Simulation summary

Q: What does r²SCAN give for Mn3Nb6O11 (P-3m1)?
A: The shear modulus is 76 GPa and the Young's modulus is 201 GPa.